First-principles data

r²SCAN+rVV10 gives one CO2 molecule in amorphous SiO2 of ordinary density, built by bond switching (at one cell's lowest site, centred 2.97 Å from the nearest atom of the undisturbed glass, closest contact C to O 2.98 Å, at rest) (remark: the glass is a bond-switching model) a q_Bader(molecule) of -0.01 e, a length of the molecule's longest bond of 1.172 Å, a max. atomic displ. (host atoms) of 0.16 Å and a glass strain energy of 0.01 eV. r²SCAN+rVV10 gives one H2 molecule in porous OSG (SiCOH) network of composition Si₂₇C₁₈O₄₅H₅₄ with three Si atoms for every two methyl groups (static structure, most stable location in one simulation box, center-to-nearest-atom distance in undisturbed glass: 2.7 Å, shortest H···H contact: 2.56 Å) (remark: the glass is a bond-switching model) a q_Bader(molecule) of 0.01 e, a bond length r of the molecule of 0.745 Å, a max. atomic displ. (host atoms) of 0.08 Å and a glass strain energy of 0.00 eV.